DFT results

When polar Pca2₁ HfO2 with cation-site fractions of 6.25% La and 3.12% Mo (stress-free, one quasi-random Hf29La2MoO64 cell, single domain, axis 1 the long one and 3 along the polarization as counted from fluorite) is calculated with r2SCAN+rVV10 (remark: not checked against measurements), the stiffness coefficient C11 is 341 GPa, the stiffness coefficient C22 is 386 GPa, the stiffness coefficient C33 is 374 GPa, the stiffness coefficient C23 is 129 GPa, the stiffness coefficient C13 is 104 GPa and the stiffness coefficient C12 is 136 GPa. When wurtzite AlN with B on 4.17% of the cation sites ((0001) film at +2% biaxial strain, one quasi-random Al46B2N48 cell, single domain) is calculated with LDA (remark: not checked against measurements), the stiffness coefficient C11 is 367 GPa, the stiffness coefficient C12 is 117 GPa, the stiffness coefficient C13 is 113 GPa, the stiffness coefficient C33 is 317 GPa and the stiffness coefficient C44 is 125 GPa.